DFT results

In3GaSe2S2 [P3m1], -4.5% biaxial strain in the (0001) plane
functional: PET-OMAD-S+D3(BJ) (machine-learned potential)
volume: 23 Å³/atom